Calculated properties

| Crystal | Space group | Case | Method | Remark | Classical barrier to electron trapping by the defect in charge state 0, from configuration-coordinate curves [eV] | Marcus electron-capture barrier, q = 0 [eV] |
|---|---|---|---|---|---|---|
| monoclinic HfO2 | P21/c | Sr on Hf's site, net spin 0 μB at charge 0 and 1 μB at charge -1, in a metastable form at charge -1 | HSE06 | one charge is never the lowest (negative U); the carrier changes its orbital on the way; one vibration describes it poorly; from an extrapolated curve; such barriers missed their lab check, and real ones can be far lower | 0.02 | 0.03 |